1. triclinic Mo2(PO4)3 [P1]: r2SCAN+U m_e* at 21° from [101] 3.8 m0, m_e* at 19° from [10−1] 5.1 m0, electron effective mass at 3° from the normal to the ac plane 7.5 m0
2. orthorhombic La2(CN2)NI [Cmmm]: r2SCAN c-axis electron effective mass 0.76 m0, m_e* along b 0.85 m0, a-axis electron effective mass 1.2 m0
3. AuSCl5 [P21/c]: r2SCAN+rVV10 m_e* at 25° from [101] 1.7 m0, m_e* along b 6.4 m0, m_e* at 3° from [10−1] 12 m0
4. monoclinic C12H12I2N2Zn [C2/c]: r2SCAN+rVV10 electron mass in a direction 10° away from the perpendicular to the b–c plane 10 m0, effective mass m_n* for electrons 10° away from the c axis 13 m0, m_e* along b 22 m0
5. triclinic C24H32CdN4O14S2 [P-1]: r2SCAN+rVV10 m_e* at 19° from [1−10] 9.4 m0, m_e* at 6° from [110] 28 m0
6. LaSF [Pnma]: r2SCAN c-axis electron effective mass 1.4 m0, m_e* along b 1.8 m0, a-axis electron effective mass 2.7 m0
7. rhombohedral Li4Ho3SbSe8 [R-3m]: r2SCAN m_e* in the ab plane 0.50 m0, c-axis electron effective mass 0.74 m0
8. C9H10CeNO12 [P-1]: r2SCAN+rVV10 effective mass of electrons at an angle of 4° to the crystallographic a axis 2.6 m0, effective mass of electrons at an angle of 12° to the normal of the ab plane 18 m0
9. Cs3UNp2Se6 [C2/m]: r2SCAN+rVV10 effective mass of electrons at an angle of 3° to the crystallographic a axis 0.25 m0, m_e* along b 0.32 m0, effective mass of electrons at an angle of 3° to the normal of the ab plane 0.63 m0
10. C4H16Cl2CuN4O8 [P-1]: r2SCAN+rVV10 m_e* at 2° from [01−1] 11 m0
11. hexagonal Sr2TeS [P63/mmc]: r2SCAN+rVV10 m_e* in the ab plane 0.44 m0, c-axis electron effective mass 0.59 m0
12. monoclinic RbSb2O4(PO4) [C2/c]: r2SCAN m_e* along b 0.41 m0, effective mass of electrons at an angle of 11° to the normal of the ab plane 0.50 m0, effective mass of electrons at an angle of 11° to the crystallographic a axis 0.65 m0